Computed values

We ran DFT (LDA) on a thin film exposing the (110) face of Ni2 Ta1 (thickness of about 11 Å, with substitution of the outermost Ni by Al) and found that its workfunction is 4.3 eV.